[transition-state theory on rev-vdW-DF2//r²SCAN+rVV10 (no better than guessing on published processes)] a-Si3N4 (4.3 NH2/nm², 4.3 NH/nm²) vs. a-SiO2 (4.1 OH/nm²), initial uptake of MoCl5 after the inhibitor acetylacetone (enol) (100 Pa; a full layer wherever it stays), precursor at 10 Pa (remark: this method missed its lab check on sticking probabilities; first steps on ideal surfaces, not a film's selectivity; one patch of a glass that a learned potential made; the limits are for a further step that takes 1 s or no time; the slab has a lower form; this approach missed its lab check on selectivity; uptake on Si3N4 may be too high; uptake on SiO2 may be too low): lower-bound estimate of the decadic logarithm of the uptake-rate ratio of Si3N4 to SiO2 at 550 °C = 1.5, upper limit of log10 of the uptake rate on Si3N4 over that on SiO2 at 550 °C = 2.5
[r²SCAN] InGaZnO4 [P2/m], Co on Ga's site, with its cations ordered, net spin 4 μB at charge 0 and 3 μB at charge -1 (remark: such barriers missed their lab check, and real ones can be far lower): classical activation energy for electron capture at charge 0, from the CC diagram = 0.11 eV, activation barrier for capture of an electron at charge 0, Marcus model = 0.10 eV, Eb (Marcus), hole capture, q = -1 = 0.16 eV
[transition-state theory on ωB97M-V//r²SCAN+rVV10] amorphous Si3N4 with 4.3 NH2 and 4.3 NH per nm², reaction Mo(CO)6 → MoC6O6(NH2)* (in which the surface's Si-N bond parts, with what it took from the surface in brackets) at a full inhibitor layer of butylamine (bound by BuNH2 → C4H11N*; 1.7 per nm²), 1.16 nm² cell, gas at 10 Pa (remark: not checked against measurements; its edge-sharing tetrahedra may be unusually reactive; one patch of a glass that a learned potential made; the product can fall back, so it assumes a further step that takes 1 s; the slab has a lower form; with estimated vibrations): common logarithm of the net per-site reaction rate in s⁻¹ at 150 °C, competition from other reactions ignored = -11.2, common logarithm of the net per-site reaction rate in s⁻¹ at 250 °C, competition from other reactions ignored = -9.6, common logarithm of the net per-site reaction rate in s⁻¹ at 350 °C, competition from other reactions ignored = -9.2
[PBEsol on HSE06 geometries] monoclinic HfO2 [P21/c], Mo on Hf's site, charge 0, spin 1, about C1 symmetry, nucleus: Hf with 7 O at 2.05 to 2.25 Å, 3.42 Å from the atom with the most spin (remark: hardly checked against measurements for such a metal; the isotropic part lacks core polarization): ¹⁷⁷Hf Fermi contact hyperfine interaction = 8.68 MHz, ¹⁷⁷Hf anisotropic hyperfine parameter b (A∥ = a + 2b) = 0.35 MHz
[RPBE on rescaled rev-vdW-DF2 geometries] B in place of one Ni atom 0.5 Å below the Ni/Si-terminated NiSi(111) surface, axes b < a < c, B relaxes off the site (remark: the same calculation in rev-vdW-DF2 missed its lab check on pure metals): E_f(B_Ni) vs. BH3(g) − 3/2 H2(g) and FM solid Ni = 0.96 eV, segregation energy E_seg with respect to the same type of site at a depth of 4.0 Å (negative if this site is favoured) = -0.74 eV
[RPBE//r²SCAN+rVV10] clean Si(001)-2×1, with its top layer of Ge, reaction P (adatom) + Ge (top layer) → P (top layer) + Ge (adatom) (incorporation of an adatom), 2.36 nm² cell (remark: not checked against measurements): ΔE_inc (negative if favourable) = -0.56 eV
[r²SCAN on HSE06 geometries] diamond cubic Si [#227], In–Ga complex (InSi–GaSi), charge -1, spin 1/2, about C3v symmetry, nucleus: Si with 4 Si at 2.35 to 2.36 Å, 7.94 Å from the atom with the most spin, mean of 3 alike: N↑ − N↓ in the atom's Voronoi cell = 0.012 electrons
[ωB97M-V//ωB97X-D3(BJ)] the gas-phase dissociation GeH2(C2H4)⁻ (rearranged) → GeH(C2H4)⁻ + H (remark: not checked against measurements): dissociation energy (T = 0 K) = 1.73 eV
[a collision-limit estimate on ωB97M(2)//PBE0-D3(BJ) with Lindemann falloff] gas-phase reaction Ti(CH3CH(CH3)O)4 → Ti(CH3CH(CH3)O)3(CH3CHO) + CH3 (remark: not checked against measurements): upper-limit log10 k (k in s⁻¹) at 300 °C with 100 Pa of N2 as bath gas = -12.4
[PBEsol ΔSCF on r²SCAN geometries] amorphous HfO2 and amorphous SiO2 between TiN(001) electrodes with 1.7 more O per nm², Hf atom (bonded to 5 O at 2.02 to 2.19 Å, 1 F at 2.14 Å and 1 N at 2.19 Å; bonded to the added F; 2.2 Å into the amorphous HfO2 from the electrode's outer plane) at interstitial F (1.8 Å into the amorphous HfO2 from the electrode's outer plane) in a stack (remark: atoms' shifts narrowly missed their lab check; one small model of the interface; includes a wider rearrangement of the stack; without the defect, a final state screened by an electron from the metal, up to 1 eV under the poorly screened one; a final state screened by an electron from the metal, up to 1 eV under the poorly screened one; the frozen core made Hf's shifts 21% too large in test molecules): Hf 4f chemical shift relative to the same atom in the absence of the defect = 0.43 eV, Hf 4f binding-energy shift excluding final-state screening, vs. the same atom with no defect = 0.36 eV, ΔEB^final(Hf 4f), screening term only, vs. the same atom without the defect = 0.07 eV
[rev-vdW-DF2] CHC(ads) on CO-precovered Rh(111) with a CO areal density of 4.0 × 10^14 cm⁻², 1.01 nm² cell (remark: this method missed its lab check on clean surfaces): energy of formation from CH4(g) and H2(g) = 2.52 eV, change in adsorption energy relative to the clean surface (positive = weaker binding) = 0.07 eV
[transition-state theory on r²SCAN+rVV10] clean (0001) surface of ruthenium, reaction [C4H10O3P]H* + Hf(OtBu)4 → [C4H10O3P]Hf(OtBu)3* + tBuOH (Hf(OtBu)4 = tetrakis(tert-butoxo)hafnium) at a full inhibitor layer of butylphosphonic acid (bound by BuPO3H2 → PC4H10O3* + ½ H2; 5.7 per nm²), 1.57 nm² cell, gas at 10 Pa (remark: not checked against measurements; from a constrained structure, not a true saddle; its electronic state is in doubt; the final products' energy is unknown; the reference layer relaxed to a lower form; with estimated vibrations): common logarithm of the net per-site reaction rate in s⁻¹ at 150 °C, competition from other reactions ignored = -53.9, common logarithm of the net per-site reaction rate in s⁻¹ at 250 °C, competition from other reactions ignored = -44.6, common logarithm of the net per-site reaction rate in s⁻¹ at 350 °C, competition from other reactions ignored = -38.3
[r²SCAN+rVV10//rev-vdW-DF2] reaction Al(N(CH3)2)3* → Al(N(CH3)2)2* + N(CH3)2* on Al-terminated θ-CuAl2(001) (remark: this method puts whole depositions too far uphill): energy of reaction with all species adsorbed separately = 0.07 eV
[r²SCAN+rVV10] low-k organosilicate glass (SiCOH) with a 1:1 CH3:Si ratio (Si22C22O33H66 supercell), one HF molecule (remark: not checked against measurements; the glass is a bond-switching model): solution energy at the most stable site (relative to the free gas, negative if bound, median of 5 cells) = -0.57 eV, incorporation energy with zero-point correction at the most stable site (from the free gas, negative if exothermic, median over 5 cells) = -0.49 eV
[r²SCAN on HSE06 geometries] tetragonal rutile SnO2, substitutional Mg on the Sn site (MgSn), charge 0, spin 1, about C2v symmetry, nucleus: Sn with 6 O at 2.05 to 2.08 Å, 4.82 Å from the atom with the most spin, mean of 4 alike (remark: the isotropic part lacks core polarization): Fermi contact term of the ¹¹⁹Sn hyperfine interaction = 11.8 MHz, anisotropic part (A∥ − a)/2 of the ¹¹⁹Sn hyperfine interaction = -0.25 MHz
[HSE06+D3(BJ)] O vacancy near the interface between amorphous HfO2 and monolayer WSe2, HfO2 on top, 2.0 Å into the amorphous HfO2 from interface 2, at a site bonded to 3 Hf, Fermi level at the VBM of monolayer WSe2, against O2 molecules (remark: one site in one model; a lower structure may be missing; not checked against measurements): E_form(q = +2) = 2.70 eV
[r²SCAN+rVV10 on r²SCAN geometries] added Ca atom in a-Si3N4, charge 0, mean over cells' lowest sites (remark: not checked against measurements; a learned potential made the glass; the guest binds to a flaw of the glass in some cells): dissolution energy relative to bulk Ca = -2.25 eV, dissolution energy with respect to a free Ca atom = -4.48 eV
[transition-state theory on r²SCAN+rVV10] bare Mo(110), reaction [O]* + Mo(CO)6 → [O]Mo(CO)5* + CO at a full inhibitor layer of CF3COOH (bound by CF3COOH → C2OF3* + O* + ½ H2; 3.9 per nm²), 1.54 nm² cell, gas at 10 Pa (remark: not checked against measurements; with estimated vibrations): lg(A/s⁻¹) for the forward reaction of the adsorbed reactant, T = 250 °C = 9.0, log10 of the forward rate constant from the adsorbed state (s⁻¹) at 250 °C = -11.1
[PBEsol + Boltzmann transport with a constant relaxation time] SrSn [#63], r2SCAN structure, axes c < a < b (remark: the same calculation in r2SCAN missed its lab check on Hall coefficients for a constant mean free path; the mean Hall coefficient's sign depends on the scattering that is assumed; so anisotropic that a polycrystal's value can lie far from the mean): 295 K ordinary Hall coeff. (low field, B along a, − for electrons, + for holes) = -8.05 ×10⁻¹⁰ m³/C, 295 K ordinary Hall coeff. (low field, B along b, − for electrons, + for holes) = 12.6 ×10⁻¹⁰ m³/C, ordinary part of the weak-field Hall coefficient at 295 K for H//c (RH < 0 if electron-like) = 3.58 ×10⁻¹⁰ m³/C, direction-averaged initial slope dρ_H/dB of the ordinary Hall resistivity at 295 K (negative if electron-like) = 2.71 ×10⁻¹⁰ m³/C
[detailed balance with unit sticking on RPBE//rev-vdW-DF2] SiCl2 on the (111) surface of copper (remark: the same calculation in rev-vdW-DF2 missed its lab check on binding energies): common logarithm of the desorption rate coefficient k_des in s⁻¹ at 200 °C = 4.5, common logarithm of the desorption rate coefficient k_des in s⁻¹ at 300 °C = 6.5, common logarithm of the desorption rate coefficient k_des in s⁻¹ at 400 °C = 7.9
[r²SCAN+rVV10] free-standing (111) slab of cubic (Fm-3m) ZrO2 with 4 cation layers, bare, held to its symmetry (remark: not checked against measurements; keeps its phase only while its symmetry is held): cation sublattice layer spacing L1–L2 (L1 at the surface, both faces averaged) = 2.886 Å, cation sublattice layer spacing L2–L3 (L1 at the surface, both faces averaged) = 2.953 Å
[PBEsol on r²SCAN geometries] Nb2N [#162], vacancy-mediated Cu diffusion, on Nb's site, paired with a vacancy of Nb (remark: not checked against measurements): impurity–vacancy binding energy (positive if attractive) = 0.19 eV
[HSE06 on r²SCAN geometries] a-InGaO (In:Ga = 1:1), O atom (bonded to 3 Ga at 1.83 to 2.05 Å) (the higher in coupling of 2 such), defect-free, quenched sample 3 (remark: such values missed their lab check; a learned potential made the glass): oxygen-17 quadrupolar coupling C_Q = 5.09 MHz
[HISS] Ge_Zn + H near the interface of amorphous Al2O3 on amorphous InGaZn4O7, 2.3 Å into the amorphous InGaZn4O7 from interface 1 (remark: one site in one model; includes a wider rearrangement of the stack; not checked against measurements): E_bind of H (isolated-atom reference, positive = stable against loss of the atom), same charge +2 with and without the atom = 1.05 eV, energy required to remove the H atom to a free atom, with the Fermi level at the CBM of amorphous InGaZn4O7 = 2.64 eV